{"formula": "ThFe2Si2", "sg": "Fmmm, orthorhombic", "case": "non-spin-polarized", "xc": "DFT-r2SCAN", "average volume per atom [Å³/atom]": 15.8}
{"formula": "CoCuGa3", "sg": "P4mm", "xc": "DFT-r2SCAN", "average volume per atom [Å³/atom]": 13.9}